ordered BeGeP₀.₅Sb₀.₅As (C2, monoclinic); PBEsol; computed band gap: 0.23 eV
TaMoSi (100) (Pnma, orthorhombic), 10.2 Å thick film; PBEsol; E_vac − EF: 3.69 eV